Calculated properties

Compound	System	Theory	Remark	Mean reaction energy per molecule [eV]	Reaction energy of putting back the most weakly held molecule [eV]
amorphous SiO₂ with 4.1×10¹⁴ OH/cm²	full inhibitor layer of hexamethyldisilazane (bound by SiMe3(NHSiMe3) + H* → SiC3H9* + SiC3H11N), 1.45 nm² supercell, coverage of 2.8 molecules/nm²	rev-vdW-DF2//r²SCAN+rVV10	r2SCAN+rVV10 missed its lab check on layers' densities and losses; one patch of a glass that a learned potential made; the slab has a lower form	-0.65	-0.38